DFT results

r2SCAN run on cerium rhodium germanide (Ce2Rh3Ge5) in Ibam finished: per-atom electron population of the occupied Ge(4s) states = 1.3, EF-referenced center of mass of the occupied Ge 4s partial DOS = -8.94 eV, per-atom electron population of the occupied Ge(4p) states = 2.6, EF-referenced center of mass of the occupied Ge 4p partial DOS = -3.38 eV
r2SCAN run on intermetallic Mg6Rh5Pd in Cmmm finished: average Bader volume of Mg = 5.2 Å3, average Bader volume of Rh = 24.7 Å3, average Bader volume of Pd = 23.9 Å3
r2SCAN run on intermetallic Ca3La3Pt4 in Amm2 finished: formation enthalpy = -1.0 eV atom⁻¹
r2SCAN run on MgAg12Al3 in P4/mmm finished: ⟨ε2^inter⟩ (800–2500 nm) = 19